{"compound": "BaAu2SnS4", "space_group": "I222", "system": "electrons", "method": "HSE06+SOC", "thermopower S with 1e+18 carriers/cm³ at 900 K [μV/K]": -533, "thermopower S with 1e+19 carriers/cm³ at 900 K [μV/K]": -338, "thermopower S with 1e+20 carriers/cm³ at 900 K [μV/K]": -164, "thermopower S with 1e+21 carriers/cm³ at 900 K [μV/K]": -75}
{"compound": "GaGeF5", "space_group": "Immm", "system": "CB electrons", "method": "HSE06+SOC", "thermopower S with 1e+18 carriers/cm³ at 900 K [μV/K]": -682, "thermopower S with 1e+19 carriers/cm³ at 900 K [μV/K]": -484, "thermopower S with 1e+20 carriers/cm³ at 900 K [μV/K]": -289, "thermopower S with 1e+21 carriers/cm³ at 900 K [μV/K]": -111}
{"compound": "CaGa2P2", "space_group": "P6_3/mmc", "system": "holes", "method": "r2SCAN+SOC", "remark": "The undoped crystal's own electrons and holes change the coefficient by 10 μV/K or more up to 10¹⁸ per cm³ at 600 K and up to 10¹⁹ at 900 K, and the second set's often at heavier doping and lower temperature too. Those values hang on the gap, and on giving electrons and holes the same relaxation time. r2SCAN usually makes a gap too narrow. HSE06 gives these bands a gap of 0.76 eV", "thermopower S with 1e+18 carriers/cm³ at 900 K [μV/K]": 41, "thermopower S with 1e+19 carriers/cm³ at 900 K [μV/K]": 203, "thermopower S with 1e+20 carriers/cm³ at 900 K [μV/K]": 104}
{"compound": "Ta2PdSe6", "space_group": "C2/m", "system": "holes", "method": "r2SCAN+SOC", "remark": "The undoped crystal's own electrons and holes change the coefficient by 10 μV/K or more up to 10²⁰ per cm³ at 300 K, up to 10²⁰ at 600 K and up to 10²¹ at 900 K, and the second set's often at heavier doping and lower temperature too. Those values, of which some even have their sign reversed, hang on the overlap, and on giving electrons and holes the same relaxation time. r2SCAN can close a real gap. HSE06 gives these bands no gap", "thermopower S with 1e+18 carriers/cm³ at 900 K [μV/K]": -14, "thermopower S with 1e+19 carriers/cm³ at 900 K [μV/K]": -14, "thermopower S with 1e+20 carriers/cm³ at 900 K [μV/K]": -12, "thermopower S with 1e+21 carriers/cm³ at 900 K [μV/K]": 11}
{"compound": "ordered AgAlTe1.5S0.5", "space_group": "C2", "system": "CB electrons", "method": "r2SCAN+SOC", "thermopower S with 1e+18 carriers/cm³ at 900 K [μV/K]": -433, "thermopower S with 1e+19 carriers/cm³ at 900 K [μV/K]": -243, "thermopower S with 1e+20 carriers/cm³ at 900 K [μV/K]": -109}
{"compound": "AuTeI", "space_group": "P2_1/c", "system": "holes", "method": "r2SCAN+SOC", "remark": "The undoped crystal's own electrons and holes change the coefficient by 10 μV/K or more up to 10¹⁸ per cm³ at 600 K and up to 10¹⁹ at 900 K, and the second set's often at heavier doping and lower temperature too. Those values hang on the gap, and on giving electrons and holes the same relaxation time. r2SCAN usually makes a gap too narrow. HSE06 gives these bands a gap of 1.15 eV", "thermopower S with 1e+18 carriers/cm³ at 900 K [μV/K]": 11, "thermopower S with 1e+19 carriers/cm³ at 900 K [μV/K]": 444, "thermopower S with 1e+20 carriers/cm³ at 900 K [μV/K]": 338, "thermopower S with 1e+21 carriers/cm³ at 900 K [μV/K]": 154}
{"compound": "antifluorite magnesium stannide", "system": "holes", "method": "r2SCAN+SOC", "remark": "The undoped crystal's own electrons and holes change the coefficient by 10 μV/K or more up to 10¹⁹ per cm³ at 300 K, up to 10²⁰ at 600 K and up to 10²⁰ at 900 K, and the second set's often at heavier doping and lower temperature too. Those values, of which some even have their sign reversed, hang on the gap, and on giving electrons and holes the same relaxation time. r2SCAN usually makes a gap too narrow. HSE06 gives these bands a gap of 0.03 eV", "thermopower S with 1e+18 carriers/cm³ at 900 K [μV/K]": -54, "thermopower S with 1e+19 carriers/cm³ at 900 K [μV/K]": -36, "thermopower S with 1e+20 carriers/cm³ at 900 K [μV/K]": 105, "thermopower S with 1e+21 carriers/cm³ at 900 K [μV/K]": 90}
{"compound": "Y2MoO6", "space_group": "C2/c", "system": "electrons", "method": "r2SCAN+SOC", "remark": "The electrons are so heavy that they may hop rather than move in bands, which the calculation assumes", "thermopower S with 1e+18 carriers/cm³ at 900 K [μV/K]": -829, "thermopower S with 1e+19 carriers/cm³ at 900 K [μV/K]": -630, "thermopower S with 1e+20 carriers/cm³ at 900 K [μV/K]": -432, "thermopower S with 1e+21 carriers/cm³ at 900 K [μV/K]": -231}
{"compound": "ZnZrNb2O8", "space_group": "P2", "system": "holes", "method": "HSE06+SOC", "thermopower S with 1e+18 carriers/cm³ at 900 K [μV/K]": 827, "thermopower S with 1e+19 carriers/cm³ at 900 K [μV/K]": 629, "thermopower S with 1e+20 carriers/cm³ at 900 K [μV/K]": 431, "thermopower S with 1e+21 carriers/cm³ at 900 K [μV/K]": 234}
{"compound": "Rb2KScF6", "space_group": "I4/m", "system": "CB electrons", "method": "HSE06+SOC", "thermopower S with 1e+18 carriers/cm³ at 900 K [μV/K]": -578, "thermopower S with 1e+19 carriers/cm³ at 900 K [μV/K]": -382, "thermopower S with 1e+20 carriers/cm³ at 900 K [μV/K]": -203}
{"compound": "MgP2O6", "space_group": "C2/c", "system": "holes", "method": "r2SCAN+SOC", "thermopower S with 1e+18 carriers/cm³ at 900 K [μV/K]": 788, "thermopower S with 1e+19 carriers/cm³ at 900 K [μV/K]": 590, "thermopower S with 1e+20 carriers/cm³ at 900 K [μV/K]": 392, "thermopower S with 1e+21 carriers/cm³ at 900 K [μV/K]": 191}
{"compound": "NbBO4", "space_group": "I41/amd", "system": "holes", "method": "r2SCAN+SOC", "thermopower S with 1e+18 carriers/cm³ at 900 K [μV/K]": 772, "thermopower S with 1e+19 carriers/cm³ at 900 K [μV/K]": 574, "thermopower S with 1e+20 carriers/cm³ at 900 K [μV/K]": 376, "thermopower S with 1e+21 carriers/cm³ at 900 K [μV/K]": 190}
{"compound": "zinc-blende boron phosphide", "space_group": "F-43m", "system": "holes", "method": "HSE06+SOC", "thermopower S with 1e+18 carriers/cm³ at 900 K [μV/K]": 660, "thermopower S with 1e+19 carriers/cm³ at 900 K [μV/K]": 462, "thermopower S with 1e+20 carriers/cm³ at 900 K [μV/K]": 268, "thermopower S with 1e+21 carriers/cm³ at 900 K [μV/K]": 101}
{"compound": "Mg9Si5", "space_group": "P6_3/m", "system": "holes", "method": "HSE06+SOC", "thermopower S with 1e+18 carriers/cm³ at 900 K [μV/K]": -29, "thermopower S with 1e+19 carriers/cm³ at 900 K [μV/K]": 26, "thermopower S with 1e+20 carriers/cm³ at 900 K [μV/K]": 193, "thermopower S with 1e+21 carriers/cm³ at 900 K [μV/K]": 104}
{"compound": "ErPdSb", "space_group": "F-43m", "system": "holes", "method": "HSE", "thermopower S with 1e+18 carriers/cm³ at 900 K [μV/K]": 97, "thermopower S with 1e+19 carriers/cm³ at 900 K [μV/K]": 200, "thermopower S with 1e+20 carriers/cm³ at 900 K [μV/K]": 170}
{"compound": "NbOCl3 (niobium oxytrichloride)", "space_group": "P-42_1m", "system": "CB electrons", "method": "r2SCAN+SOC", "remark": "The electrons are so heavy that they may hop rather than move in bands, which the calculation assumes", "thermopower S with 1e+18 carriers/cm³ at 900 K [μV/K]": -902, "thermopower S with 1e+19 carriers/cm³ at 900 K [μV/K]": -705, "thermopower S with 1e+20 carriers/cm³ at 900 K [μV/K]": -507, "thermopower S with 1e+21 carriers/cm³ at 900 K [μV/K]": -310}